With r²SCAN, we obtain for Hf6TlBi (Fm-3m) a net spin moment of 0.00 μ_B/atom.

With PBE, we obtain for ordered LiGe0.5Si0.5 (P4/mmm) a net spin moment of 0.00 μ_B/atom.

With LDA, we obtain for ScBr2O4(ClO2) (C2) a net spin moment of 0.00 μ_B/atom.

With r²SCAN, we obtain for MgZn12 (I4/mmm) a net spin moment of 0.00 μ_B/atom.

With r²SCAN+rVV10, we obtain for HfSb2S5 (C2/m) a net spin moment of 0.00 μ_B/atom.

With r²SCAN+rVV10, we obtain for CsVO3 (Pbcm) a net spin moment of 0.00 μ_B/atom.

With r²SCAN, we obtain for KLaSnSe4 (P21) a net spin moment of 0.00 μ_B/atom.

Calculations on Li2CdZnP2 (P-4m2) with r²SCAN yield a net spin moment of 0.00 μ_B/atom.